Calculated properties

According to DFT (r2SCAN), rhombohedral ScS in R3m, rhombohedral has a net spin moment of 0.0 Bohr magnetons per atom.
According to hybrid DFT (HSE06), monoclinic Ga₂ZnHgLiNaS₆ in C2, monoclinic has a net spin moment of 0.0 Bohr magnetons per atom.
According to DFT (r2SCAN), tetragonal HfGeTe in P4/nmm, tetragonal has a net spin moment of 0.0 Bohr magnetons per atom.
According to HSE06+D3, orthorhombic CuCl₂ in Pnnm, orthorhombic (remark: the magnetic order is undecided) has a net spin moment of 0.0 Bohr magnetons per atom.
At the DFT (r2SCAN) level, hexagonal Cr₆C₅N in P6̄2m, hexagonal shows a density of 6.58 g/cm3, an energy above the convex hull of competing phases of 95 meV/atom, an atomization energy per atom of 5.37 eV per atom and a density of states at the Fermi level of 0.22 per eV per atom.
At the hybrid DFT (HSE06) level, orthorhombic Ta₂SrBaO₇ in Immm, orthorhombic shows an enthalpy of formation of -3.2 eV per atom.
According to DFT (r2SCAN), tetragonal V₂Ba₄O₈Te in I4̄2d, tetragonal has an enthalpy of formation of -2.9 eV per atom.
According to r²SCAN+rVV10, Ag2In2TeS3 in C2 has a bulk elastic modulus of 55 GPa.
At the hybrid DFT (HSE06) level, monoclinic SrBa₃C₆ in Pm, monoclinic shows a theoretical energy gap of 1.4 eV.
At the r²SCAN+rVV10 level, rhombohedral W₃TeSe₅ in R3m, rhombohedral shows a volume per atom of 21 Å3/atom.
At the r²SCAN+rVV10 level, trigonal Al₂Tl₂Cd₂Ti₉C₅ in P3m1, trigonal shows a volume per atom of 15 Å3/atom.
At the DFT (r2SCAN) level, the (110) surface of Ca3Zn2Ta2SiO12 in I41/acd shows a surface energy per unit area of 2.0 J/m2.
At the DFT (r2SCAN) level, Rb2Zn3O4 in C2/c shows a bulk elastic modulus of 64 GPa.
At the hybrid DFT (HSE06) level, CuMgAsO4 in Cmcm shows a theoretical Eg^dir of 2.81 eV and a theoretical energy gap including spin-orbit interaction of 2.04 eV.
At the DFT (r2SCAN) level, a monoclinic Zn₉Ni₃Y(001) slab in C2/m, monoclinic (no spin) shows an electron work function of 4.1 eV.
According to DFT (r2SCAN), triclinic ReW₂Ba₂CsO₁₂ in P1̄, triclinic has a volume per atom of 18 Å3/atom.